Calculated properties

Crystal & Space group & System & Theory & Remark & Result \\
\hline
6-cation-layer free-standing (10-10) slab of hexagonal wurtzite AlN (P63mc) & - & 3×2 cell, bare, doped with 1 Ga for Al per 92 Å² cell, dopants in the second cation layer & one-shot HSE06 on r2SCAN+rVV10 orbitals and geometries & not checked against measurements & solution energy (taking up wurtzite GaN and giving off wurtzite AlN) 0.012 eV per Ga \\
bare monoclinic HfO2 (-111) slab & - & gain peak (mostly the Mo-O stretch of O bonded to Mo) in the infrared difference spectrum (after less before, reacting groups only, field normal to the surface, 20 cm-1 line width) of the step MoF6 → MoF5* + F*, 1.3 nm² cell & r2SCAN+rVV10 & such values missed their lab check in r2SCAN+rVV10; other bonds also changed, which the equation doesn't show; the product may have lower forms & harmonic wavenumber 1062 cm-1 \\
α-cristobalite SiO2(101) with a single-silanol density of 4.9 nm⁻² & - & band of the bend of OH bonded to Si (the higher in wavenumber of 2 such; one mode per cell) at the reacting site before the step Hf-O-H* + SiMe3(NMe2) → Hf-O-SiMe3* + HNMe2 (earlier: HfCl4 binds at O-H and loses Cl as HCl, then H2O replaces the grafted group's Cl with OH, releasing HCl (three times)), 1.6 nm² cell & DFT (PBEsol) & not checked against measurements; rough, from few k-points & infrared intensity (per cell, summed over both in-plane directions) 47 km/mol \\
MoS2 & - & Mo PKA, 2H polytype, bonded to 6 S, 150-atom cell at 0 K, at r2SCAN+rVV10's lattice, kicked about 3° off [10-10], 65° from pointing at a bonded neighbour, on a line that passes 1.4 Å from the Mo atom 2.8 Å ahead & r2SCAN molecular dynamics & - & farthest excursion of the struck atom (after a recoil of 29.7 eV) 2.68 Å; farthest excursion of the struck atom (after a recoil of 35.7 eV) 2.95 Å; farthest excursion of the struck atom (after a recoil of 42.8 eV) 3.61 Å; farthest excursion of the struck atom (after a recoil of 46.9 eV) 3.80 Å; farthest excursion of the struck atom (after a recoil of 51.4 eV) 4.94 Å \\
SiC & #186 & silicon on the carbon sublattice at the C core of a basal 90° Shockley partial, 4H polytype, Burgers vector 1/3⟨1-100⟩, line along ⟨11-20⟩, glide plane (0001), core structure: glide set, with the double-period reconstruction, one defect per 12.3 Å of line & r2SCAN meta-GGA & - & distance from Si to its nearest atom (at the core, charge 0) 1.86 Å; Löwdin charge of Si (at the core, charge 0) 0.24 e; distance of its best site from the core's centre (charge 0) 0.7 Å; excess Voronoi volume of its best site in the clean core (charge 0) -5.6 % \\
bare amorphous InGaZnO4 & - & reaction SiH2Cl2 → SiH2Cl* + Cl* (dissociative adsorption), 1.16 nm² cell & HSE06-D3(BJ)//r2SCAN+rVV10 & not checked against measurements; one patch of a glass that a learned potential made & adsorption energy before reaction (negative if bound) -1.26 eV \\
adsorbate-free Ir (111) facet & - & surface Ir atom (bonded to 9 Ir, and to 2 C of the adsorbate; 0.2 Å above the adsorbate-free surface's top heavy atom) beside intact adsorbed Ir(acac)3, coverage 0.63 per nm² & r2SCAN on r2SCAN+rVV10 geometries & - & Bader charge of Ir (ground state) 0.05 e; Bader charge of Ir (with the core hole, counting its charge) -0.10 e \\
corundum (Al2O3) & - & interstitial N, charge +3, no free-carrier scattering, 1e20 defects/cm³ & HSE06 (partly with r2SCAN force constants) + T-matrix and Boltzmann transport & the same calculation in r2SCAN missed its lab check on dopants that give free carriers; the defect's scattering is probably a little low & lattice thermal conductivity at 300 K (perpendicular to c) 26.2 W/(m K); lattice thermal conductivity at 300 K (along c) 27.9 W/(m K) \\
amorphous oxide with a metal composition of In:Ga:Zn = 3:2:1 & - & In atom (bonded to 6 O; 2.85 Å from the defect) at an O vacancy holding two H (charge +2; as one H on metal and a hydroxyl; the missing O was bonded to 3 In and 1 Ga; nearest metals In at 2.1 Å, In at 2.2 Å, Ga at 2.4 Å, In at 2.4 Å and Ga at 3.7 Å) & LAK on r2SCAN geometries & such values missed their lab check, which had only other elements; a learned potential made the glass & quadrupole coupling C_Q of ¹¹⁵In 201 MHz \\
a C vacancy near the interface of SiO2 on 4H-SiC(1-100) & - & 1.2 Å into the 4H-SiC from interface 2, at a site bonded to 4 Si & HSE06 hybrid DFT & one site in one model; the carrier is trapped on other atoms nearby; involves a charge that breaks a bond of the interface's own; this method missed its lab check & transition level above valence band of 4H-SiC (0/-2) 2.78 eV; transition level below conduction band of 4H-SiC (0/-2) 0.35 eV; transition level above valence band of amorphous SiO2 (0/-2) 5.28 eV; transition level below conduction band of amorphous SiO2 (0/-2) 2.19 eV \\
the second transition state in the aqueous cleavage of the Si-H bond of SiH(SiH3)(OH)-H (a cluster model of silicon) by OH⁻ & - & 3 further explicit waters, etchant at 1 mol/L, associative path; at this point: Si-H breaks & B3LYP-D4/C-PCM & - & Si-H distance (bond to the leaving group) 2.116 Å; magnitude of the imaginary frequency 262 cm-1 \\
amorphous In-Ga-Zn oxide (In:Ga:Zn = 2:3:1) & - & O atom (bonded to 1 In and 2 Ga; 3.22 Å from the defect) at an O vacancy (charge +2; the missing O was bonded to 2 In and 2 Ga; nearest metals Ga at 2.1 Å, In at 2.3 Å, Ga at 2.4 Å, In at 2.7 Å and Ga at 3.3 Å) & r2SCAN meta-GGA & such values missed their lab check; a learned potential made the glass & quadrupole coupling C_Q of ¹⁷O 5.37 MHz; field-gradient asymmetry η 0.19 \\
MoSi2 & #139 & suspended (101)-oriented film, 1.19 nm in thickness,, 12 atomic layers, both faces Si-terminated and cut 0.99 Å above the next Mo layer, with 7.4 Cl atoms/nm² adsorbed in an ordered layer on the top face, 300 K, current along [1-1-1] & PBEsol on rescaled r2SCAN geometries & not checked against measurements; the adsorbed atoms are so close that they probably repel and overlap & ballistic conductance per width (Fermi level shifted by -0.2 eV) 3.44 G₀/nm; ballistic conductance per width (Fermi level shifted by -0.1 eV) 3.66 G₀/nm; ballistic conductance per width (Fermi level shifted by +0.1 eV) 3.03 G₀/nm; ballistic conductance per width (Fermi level shifted by +0.2 eV) 2.61 G₀/nm \\
bulk AlN (P63mc) in which carbon occupies 2.78% of the aluminum positions (impurity density 1.3×10²¹ cm⁻³) & - & periodic array of neutral dopants, at the undoped r2SCAN lattice, site symmetry m, no spin-orbit coupling & LAK on r2SCAN geometries & not checked against measurements & calculated mean energy of the second-lowest majority-spin impurity band in the gap (above the valence band edge) 2.75 eV; calculated bottom of the second-lowest majority-spin impurity band in the gap (above the valence band edge) 2.67 eV; calculated top of the second-lowest majority-spin impurity band in the gap (above the valence band edge) 2.80 eV; filling of the second-lowest majority-spin impurity band in the gap 100 %; share on C of the second-lowest majority-spin impurity band in the gap 50 %; share on C's neighbors of the second-lowest majority-spin impurity band in the gap 25 % \\
TiSi2 & #70 & suspended (111)-oriented film, 1.24 nm in thickness,, with a the shortest axis and c the longest, 20 atomic layers, both faces Si-terminated and cut 0.28 Å above the next Si layer, with 4.4 H atoms/nm² adsorbed in an ordered layer on the top face, 300 K, current along [10-1] & RPBE on rescaled r2SCAN geometries & not checked against measurements; for the clean film: partly reconstructed from the ideal cut & ratio to the clean film's ballistic conductance (along the same crystal direction) 0.897 \\
Al & #225 & iodine atoms randomly occupying aluminum lattice sites, 5.8 per 100 lattice sites & r2SCAN on PBEsol geometries & the lattice partly rebuilt itself on relaxing; a cell changed shape, which a film might not allow & rough share of the projected density of states at the Fermi level (on Al) 90 %; rough share of the projected density of states at the Fermi level (on I) 10 % \\
anatase-phase TiO2 in which 1 Er and 1 Ta replace Ti atoms in a cell of 16 formula units & - & lowest arrangement found, stress-free, space group P1 & DD-PBE0 on r2SCAN+rVV10 geometries & not checked against measurements; 4f levels left out & calculated band gap 3.56 eV \\
aqueous cleavage of the Si-N bond of SiCl(OH)2-NHSiH3 (a cluster model of nitride with leftover Cl) by H3PO4 with H3O⁺ & - & 3 further explicit waters, etchant at 1 mol/L, its parts already together, associative path & ωB97M-V/SMD//B3LYP-D4 & this method missed its lab check; ωB97M-V's Si-N barriers are far below those from measured etch rates & Gibbs energy barrier at 25 °C (largest rise from the reactants or any minimum reached first) 32.8 kJ/mol; log10 of the Eyring rate per bond in s⁻¹ (25 °C, 1 mol/L of preassociated etchant) 7.0 \\
HI* + O* → OH* + I* on Mo5Si3 (110), Si-terminated surface & - & - & optB88-vdW//rev-vdW-DF2 & not checked against measurements & reaction energy (each species adsorbed separately) -1.31 eV \\
substitutional lutetium at the Hf site in the 180° polarization domain wall lying on (010) in Pca2_1 Hf0.5Zr0.5O2 & - & with the tetragonal pattern reversed and the polar layers in register, which is locally Pbca, cations ordered in planes that alternate along c, charge -1, defect at (0, 0, 0) of the non-polar parent's cell, one defect per 53 Å² of wall & PBEsol on r2SCAN+rVV10 geometries & not checked against measurements; uncorrected for its images' field, which can attract the wall & binding energy to the wall (positive if they attract) 0.034 eV; size of its energy difference between the two domains 0.000 eV \\
zinc-blende GaAs & F-43m & Se on As's site next to a vacancy of As, net spin 1 μB at charge +1 and 0 μB at charge 0 & HISS & one charge is never the lowest (negative U); this method missed its lab check & transition level above valence band (+1/0) 0.62 eV; transition level below conduction band (+1/0) 1.10 eV \\
reaction H2* → 2 H* on Si-terminated MnP-type RhSi(011) (axes b < a < c) precovered with 15.2 H per nm² & - & 1.58 nm² cell & optB88-vdW//rev-vdW-DF2 & the same calculation in rev-vdW-DF2 missed its lab check on clean surfaces' barriers & activation barrier from the adsorbed reactant 0.45 eV; reverse activation barrier from the separately adsorbed products 0.13 eV; energy of the transition state less that on the clean surface, both relative to the gas 0.12 eV \\
GaP & - & S-O pair (S_{P}–O_{P}), charge +1, spin 1/2, about Cs symmetry, nucleus: S with 4 Ga at 2.42 to 2.46 Å, part of the defect, 2.46 Å from the atom with the most spin & DD-PBE0 on HSE06 geometries & this charge is never the stable one; the isotropic part lacks core polarization & isotropic ³³S hyperfine coupling a 23.5 MHz; axial ³³S hyperfine coupling b (A∥ = a + 2b) 4.14 MHz \\
interstitial H near the interface of SiO2 on Si(110) & - & 1.3 Å into the amorphous SiO2 from interface 1, bonded to 2 Si at charge +1, bonded to 1 Si at charge -1 & HSE06 hybrid DFT & one site in one model; a metastable level; its rebonding leaves an atom further out short of a bond; its depth differs with its charge; this method missed its lab check; includes rebonding & vertical level above valence band of Si (charge 0 to +1) -0.07 eV; relaxation energy after the vertical transition (charge 0 to +1) 1.09 eV; mass-weighted displacement ΔQ between the charge states (+1/0) 8.1 amu^½ Å \\
amorphous In-Zn-O with In:Zn = 1:2 & - & Zn atom (bonded to 6 O; to 4 O without the defect; 3.80 Å from the defect) at interstitial H (charge -1; as a hydroxyl; nearest metals Zn at 2.3 Å, In at 2.4 Å, Zn at 2.5 Å, Zn at 2.6 Å and In at 3.1 Å) & r2SCAN meta-GGA & not checked against measurements; a learned potential made the glass; it may ionize in a larger cell; metals trap two of the electrons, and in HSE06 such forms are almost never as stable as charge +1; includes a lasting rearrangement of the glass; without the cell's charged background, about 0.2 eV higher per unit of positive charge; with the core hole its sign may differ & initial-state Zn 1s binding-energy shift (relative to its element's mean in the defect-free film) -0.43 eV; initial-state Zn 1s binding-energy shift (relative to the same atom without the defect) -0.53 eV \\
Ni & #225 & I bound to a monovacancy, ferromagnetic, I next to 12 Ni & r2SCAN on rescaled RPBE geometries & not checked against measurements; the lowest interstitial has a host atom off its site, which may take a high barrier to reach; in the undisturbed crystal it would dissolve less, bind to vacancies more strongly and perhaps move faster; the small cell strains the interstitial, raising its energy; this functional tends to overestimate metals' moments & binding energy of interstitial I to the vacancy (positive if they attract, without zero-point energy) 6.27 eV; binding energy of interstitial I to the vacancy (positive if they attract, with zero-point energy from RPBE) 6.27 eV \\
added Al atom in a-Hf2Si2O5N2 & - & charge +3, mean over cells' lowest sites & r2SCAN meta-GGA & a learned potential made the glass & Bader charge of Al 2.56 e; net spin moment 0.0 μB \\
wurtzite AlN & P63mc & B on Al's site next to Li on Al's site, charge -1, C1 symmetry, local vibrational mode: the only one found about its light atoms, mostly of atoms other than the defect's B and Li, in a phonon gap & HSE06 at r2SCAN's lattice & its lab check passed, but had no case like this; further local modes may be missing & harmonic wavenumber 595 cm-1 \\
gaseous BBr3(OMe2) & - & name: tribromo(dimethyl ether)boron & G0W0@ωB97X-D3(BJ)//ωB97X-D3(BJ) & not checked against measurements & binding energy of occupied level 14 (counted from the highest, with levels of like energy grouped) 23.3 eV; binding energy of occupied level 15 (counted from the highest, with levels of like energy grouped) 23.4 eV; binding energy of occupied level 16 (counted from the highest, with levels of like energy grouped) 23.5 eV; binding energy of occupied level 17 (counted from the highest, with levels of like energy grouped) 24.6 eV; binding energy of occupied level 18 (counted from the highest, with levels of like energy grouped) 24.9 eV; binding energy of occupied level 19 (counted from the highest, with levels of like energy grouped) 34.6 eV \\
short-circuited CoSi2(001)/HfO2(001)/CoSi2(001) capacitor with a ferroelectric Pca2_1 film and Si-terminated electrodes & - & 8 cation planes thick, fluorite-type CoSi2 strained to fit the film, abrupt single-domain model, polarization counted from cubic fluorite & TASK on r2SCAN+rVV10 geometries & the same calculation in r2SCAN+rVV10 missed its lab check; the electrode is strained by up to 5.6%; includes any change in the interface's bonding & change in the electron barrier on polarization switching (pointing away from the electrode minus toward it) 0.00 eV \\
isolated Ni atom on W(110) with a (2×1) O superstructure (1/2 ML, triply coordinated hollow sites) & - & unreacted with the surface & r2SCAN+rVV10 & this method missed its lab check & binding energy against the free atom (positive if bound) 3.88 eV \\
P on Si's site near the interface of HfO2/SiO2 on Si0.75Ge0.25(001) strained to Si & - & 2.1 Å into the Si0.75Ge0.25 from interface 1, the upper (001) face of Si0.75Ge0.25 against SiO2 & HISS & one site in one model; includes a wider rearrangement of the stack; the same calculation in HSE06 missed its lab check & transition level above valence band of Si0.75Ge0.25 (+1/0) 0.66 eV \\